First-principles data

lithium calcium iron oxide LiCaFeO₃ in C2 by GGA-PBEsol (remark: doubtful: it relaxed to a cell whose proportions differ from the given one's by over 8%) -> net moment 0.0 μB per atom
MnRh2Si in Fm-3m by DFT-LDA -> net moment 1.1 μB per atom
iron nickel germanide Fe₅Ni₆Ge in C2/m by r2SCAN+rVV10 -> net moment 1.5 μB per atom
intermetallic VCu₈ in I4/mmm, at the lattice parameters of VRh₈ by HISS -> net moment 0.4 μB per atom
sodium rhodium oxide Na₃RhO₄ in I4/mmm by vdW-DF2 -> net moment 0.2 μB per atom
Mn3Co5Pd2 in P3m1 by mTASK -> net moment 2.2 μB per atom
barium chromium oxide BaCr₂O₅ in Pmmn, +4.5% uniaxial strain parallel to [001] by HSE -> net moment 0.0 μB per atom
copper aluminum fluoride CuAlF₆ in R3̄ by GGA-PBEsol -> net moment 0.2 μB per atom